SCAN+rVV10 run on In2PdNi in P4/mmm, no. 123 finished: volume = 16 Å³/atom
DFT-HSE06 run on Ge2Sn4SiC in Amm2, no. 38 finished: volume = 25 Å³/atom